Computed values

1. YTi2Rh3 (110) (#123), 8.7 Å film: DFT (PBEsol) E_surf 1.69 J/m^2
2. NiCu2Sn4 (R-3m), (10-11) surface, 10.8 Å film: PET-OMat-S (machine-learned potential) E_surf 0.62 J/m^2
3. ordered Ta1.5Nb0.5Mo (110) (#123), 9.1 Å film: r2SCAN+SOC (remark: doubtful: it includes the strain energy of another functional's geometry) E_surf 2.68 J/m^2
4. In3Al2PSb4 (010) (#8), 4.4 Å film: r2SCAN meta-GGA E_surf 0.43 J/m^2
5. CoNiCu2 (11-20) (#166), 3.7 Å film: HSE06 hybrid DFT (remark: doubtful: it includes the strain energy of another functional's geometry) E_surf 1.67 J/m^2
6. SrLaGaO4 (100) (#107), 7.7 Å film: r2SCAN+D3(BJ)-ATM (remark: doubtful: it includes the strain energy of another functional's geometry) E_surf 1.32 J/m^2
7. HfAuAl (P-6m2), (11-20) surface, 4.4 Å film: PET-OMat-S (machine-learned potential) E_surf 1.46 J/m^2
8. TiV4Cr (010) (#12), 4.1 Å film: r2SCAN meta-GGA E_surf 2.48 J/m^2
9. ScZrRu2 (110) (#225), 6.8 Å film: DFT (PBEsol) E_surf 2.42 J/m^2
10. MgCu3Zn2 (P63/mmc), (10-10) surface, 3.6 Å film: DFT (PBEsol) E_surf 1.50 J/m^2
11. L12 Pt3Al (311), 7.0 Å film: r2SCAN meta-GGA E_surf 2.00 J/m^2
12. UCoGe (010) (#62), 8.7 Å film: rVV10 (remark: doubtful: it includes the strain energy of another functional's geometry) E_surf 1.55 J/m^2
13. ScGe2 (100) (#63), 3.9 Å film: PET-OMat-S (machine-learned potential) E_surf 1.18 J/m^2
14. Ce2Si7 (Cmmm), (110) surface, 17.1 Å film: DFT (PBEsol) E_surf 1.26 J/m^2
15. IrPTe (001) (#14), 9.1 Å film: HSE06 hybrid DFT (remark: doubtful: it includes the strain energy of another functional's geometry) E_surf 1.11 J/m^2
16. K2UO4 (001) (#139), 13.2 Å film: r2SCAN meta-GGA E_surf 0.23 J/m^2
17. orthorhombic perovskite YbVO3 (001), 10.3 Å film: DFT (PBEsol) E_surf 1.44 J/m^2
18. Ta2WC3 (I4/mmm), (001) surface, 6.6 Å film: DFT (PBEsol) E_surf 1.69 J/m^2
19. CoPt2Ni (R-3m), (11-20) surface, 8.0 Å film: vdW-DF-cx (remark: doubtful: it includes the strain energy of another functional's geometry) E_surf 2.72 J/m^2
20. Ni3Al (Pmmn), (001) surface, 8.6 Å film: HSE06 hybrid DFT (remark: doubtful: it includes the strain energy of another functional's geometry) E_surf 2.03 J/m^2
21. ramsdellite TiO2 (100), 14.1 Å film: MACE-MPA-0 (machine-learned potential) E_surf 0.33 J/m^2; vs lab value: TiO2 (rutile, P42/mnm): mean surface energy 2.2 J/m² (surface enthalpy)
22. BaLa2Zn3 (110) (#123), 10.7 Å film: DFT (PBEsol) E_surf 0.71 J/m^2
23. PtPd (11-20) (#187), 12.2 Å film: HSE12 (remark: doubtful: it includes the strain energy of another functional's geometry) E_surf 1.67 J/m^2
24. BaAuGe2 (001) (#63), 8.9 Å film: SevenNet-0 (machine-learned potential) E_surf 0.52 J/m^2